DFT results

We ran HISS on a regular Hf-O bond near the interface of orthorhombic Hf0.5Zr0.5O2(100) on amorphous Al2O3 (0.0 Å into the amorphous Al2O3 from interface 1, total charge 0, reaction: among the atoms of Hf-O + H2O, a step that breaks Al-O, Al-O, Al-O and O-H and forms Zr-O, Hf-O, Al-O, Al-O, Al-O and O-H) (remark: one path at one site in one model; not checked against measurements) and found that its energy change of the reaction (products minus reactants) is -0.08 eV.

When a C atom (in C4H11O3P; bonded to 2 H and 2 C; C-C 1.53 Å) of reacted BuPO3H2 (bonded to the surface, from which Cl came loose) on Cl/Si(100)-(2×1) (1 ML, one Cl per dimer atom) (adsorption density 0.42 nm⁻²) is calculated with r2SCAN+rVV10 (remark: other products may be lower), the length of the C–H bond is 1.09 Å and the vertical distance above the highest heavy atom of the adsorbate-free surface is 2.7 Å.